Formula  Theory  Result
trirutile MgTa2O6(100)/matlockite-type PbBrF(001) heterostructure  r2SCAN+rVV10 with HSE06 band edges  valence-band edge of the film above that of the substrate -0.98 eV
I-42d CuGaS2(101) on P-3m1 MgCl2(0001)  r2SCAN+rVV10 with HSE06 band edges  valence-band edge of the film above that of the substrate 3.11 eV; conduction-band edge of the film above that of the substrate -1.71 eV